Computed values

- Li4Cu3Ni3Te2O16 [C2]: r²SCAN crystal density 5.18 g/cm3, energy above the lowest-energy combination of other phases 19 meV/atom, cohesive energy 4.21 eV/atom